{"formula": "Ga2Al2B3Sb7", "sg": "I-4m2", "xc": "GGA-PBEsol", "average volume per atom [Å^3/atom]": 23.8}
{"formula": "NiSn", "sg": "Pmmn", "xc": "HSE03", "calculated band gap [eV]": 0.00}
{"formula": "Ta4Nb3W", "sg": "P4/mmm", "xc": "LDA", "remark": "doubtful: it includes the strain energy of another functional's geometry", "ΔEf [eV/atom]": 0.00}
{"formula": "Co2Fe3", "sg": "C2/m", "xc": "PET-OMat-S (machine-learned potential)", "remark": "without LO-TO splitting", "top zone-centre optical mode [cm⁻¹]": 286}